Calculated properties

γ-AlNaO2 was studied in r2SCAN+rVV10, where its net magnetic moment μ equals 0.00 Bohr magnetons per atom.

ZnLa2SrO5 [Pbcm, #57] was studied in DFT-r2SCAN, where its V/N equals 14.3 Å³/atom.